DFT results

* Lu1 Na1 Te2 (P-3m1, no. 164): r²SCAN density 6.095 g/cm³, mean distance to the nearest neighbour 3.093 Å, lattice constant a 4.323 Å, lattice constant c 7.629 Å, mean distance from the Lu site to its 6 nearest neighbours 3.042 Å